First-principles data

[HSE] cubic BN, (C_{B}–V_{N}) defect complex, charge +1, spin 1/2, about C3v symmetry, nucleus: N with 1 C at 1.47 Å and 3 B at 1.58 to 1.59 Å, 1.47 Å from the atom with the most spin, mean of 3 alike: isotropic hyperfine parameter A_iso of ¹⁴N = 1.28 MHz, dipolar hyperfine coupling T of ¹⁴N (A∥ = A_iso + 2T) = 1.94 MHz, ¹⁴N NQCC = 2.35 MHz, η = 0.14, local spin population from Voronoi analysis = 0.021 electrons, p-orbital spin population in the atom's PAW sphere = 0.008 electrons
[DD-PBE0 on HSE06 geometries] wurtzite AlN (P63mc), point defect Ru_{Al}, charge -2, spin 3/2, about C3v symmetry, nucleus: N with 3 Al at 1.81 to 1.82 Å and 1 Ru at 2.21 Å, 2.21 Å from the atom with the most spin, mean of 3 alike: isotropic hyperfine parameter A_iso of ¹⁴N = 3.50 MHz, dipolar hyperfine coupling T of ¹⁴N (A∥ = A_iso + 2T) = 0.51 MHz, ¹⁴N NQCC = 0.67 MHz, local spin population from Voronoi analysis = 0.089 electrons
[DD-PBE0 on HSE06 geometries] orthorhombic Si2N2O (Cmc21), (Al_{Si}–Al_{Si}) defect complex, charge -1, spin 1/2, about C1 symmetry, nucleus: N with 2 Si at 1.68 to 1.70 Å and 1 Al at 1.82 Å, 2.85 Å from the atom with the most spin: isotropic hyperfine parameter A_iso of ¹⁴N = 5.95 MHz, dipolar hyperfine coupling T of ¹⁴N (A∥ = A_iso + 2T) = 1.75 MHz, ¹⁴N NQCC = -1.52 MHz, local spin population from Voronoi analysis = 0.031 electrons
[DD-PBE0 on HSE06 geometries] alpha-GaN, (As_{N}–Li_{Ga}) defect complex, charge -1, spin 1/2, about C3v symmetry, nucleus: N with 4 Ga at 1.94 to 1.96 Å, 3.46 Å from the atom with the most spin, mean of 3 alike: isotropic hyperfine parameter A_iso of ¹⁴N = 5.80 MHz, dipolar hyperfine coupling T of ¹⁴N (A∥ = A_iso + 2T) = 1.77 MHz, ¹⁴N NQCC = 0.29 MHz, local spin population from Voronoi analysis = 0.034 electrons
[HSE] β-Si3N4 (P63/m), point defect Hg_{Si}, charge +1, spin 3/2, about C1 symmetry, nucleus: N with 2 Si at 1.74 Å and 1 Hg at 2.13 Å, with the most spin (remark: the ground state is unsure): isotropic hyperfine parameter A_iso of ¹⁴N = 11.2 MHz, dipolar hyperfine coupling T of ¹⁴N (A∥ = A_iso + 2T) = 11.6 MHz, ¹⁴N NQCC = 3.98 MHz, η = 0.25, local spin population from Voronoi analysis = 0.794 electrons, PAW-sphere s spin population of the atom = 0.022 electrons